{"formula": "ZnAuBa₂N", "sg": "P2₁/m, monoclinic", "xc": "r2SCAN+rVV10", "principal EFG component Vzz at the Au site [×10²¹ V/m²]": -36.0, "EFG asymmetry parameter η at the Au site": 0.72, "abs(CQ) for Au [MHz]": 476, "highest ν_NQR(Au) [MHz]": 258}
{"formula": "Zr3AuAl3", "sg": "Cmcm", "xc": "r²SCAN", "principal EFG component Vzz at the Au site [×10²¹ V/m²]": -6.51, "EFG asymmetry parameter η at the Au site": 0.29, "abs(CQ) for Au [MHz]": 86.1, "highest ν_NQR(Au) [MHz]": 43.7}
{"formula": "Ti3Nb3Pt2", "sg": "R32", "xc": "r²SCAN", "principal EFG component Vzz at the Pt site [×10²¹ V/m²]": -1.85, "EFG asymmetry parameter η at the Pt site": 0.00}
{"formula": "Ir₂La₂Ge₂C", "sg": "C2/m, monoclinic", "xc": "r²SCAN", "principal EFG component Vzz at the Ir site [×10²¹ V/m²]": -5.59, "EFG asymmetry parameter η at the Ir site": 0.68}
{"formula": "IrVGe", "sg": "P6̄m2, hexagonal", "xc": "r²SCAN", "principal EFG component Vzz at the Ir site [×10²¹ V/m²]": 9.09, "EFG asymmetry parameter η at the Ir site": 0.00}
{"formula": "Zn₂Au₂CuZr", "sg": "P3̄m1, trigonal", "xc": "r²SCAN", "principal EFG component Vzz at the Au site [×10²¹ V/m²]": 17.4, "EFG asymmetry parameter η at the Au site": 0.00, "abs(CQ) for Au [MHz]": 231, "highest ν_NQR(Au) [MHz]": 115}
{"formula": "AuAgC₄S₄O₁₂F₁₂", "sg": "C2/c, monoclinic", "xc": "r2SCAN+rVV10", "principal EFG component Vzz at the Au site [×10²¹ V/m²]": -12.3, "EFG asymmetry parameter η at the Au site": 0.48, "abs(CQ) for Au [MHz]": 162, "highest ν_NQR(Au) [MHz]": 84.1}
{"formula": "Pt₂Ni₆V", "sg": "C2/m, monoclinic", "xc": "r²SCAN", "principal EFG component Vzz at the Pt site [×10²¹ V/m²]": -8.50, "EFG asymmetry parameter η at the Pt site": 0.66}